At the mBEEF level, Fe₉Al₂Ga [P3̄m1] (remark: doubtful: it includes the strain energy of another functional's geometry) shows an energy of mixing from Fe3Ga and Fe3Al in the Pm-3m structure of 1.422 meV/atom.